Simulation summary

CCHCHCHC(C)CHC* dissociation to CCHC(C)CHCHCC* + H* at the (0001) surface of ruthenium / r²SCAN+rVV10//rev-vdW-DF2 (remark: not checked against measurements) / energy of reaction with all species adsorbed separately 0.09 eV